Calculated properties

According to DFT (PBEsol), diffusion of the pair of substitutional Ti and a vacancy on Ni sites along the Σ3 (111)[1-10] symmetric tilt grain boundary in CsCl-type NiAl (remark: not checked against measurements; the defect's lowest form includes an antisite, and might come apart) has an E$_{segr}$ vs the same defect in bulk NiAl (<0 = bound) of -1.13 eV.